Simulation summary

| crystal | space group | method | result |
|---|---|---|---|
| Ag2VO3F | No. 14 | r²SCAN | mean Ag Bader volume 17.5 Å^3; mean V Bader volume 6.9 Å^3; mean O Bader volume 12.5 Å^3; mean F Bader volume 11.5 Å^3 |
| AgGaSiS4 | I-4 | HSE | calculated direct band gap 3.91 eV; calculated electronic band gap E_g with SOC included 3.54 eV |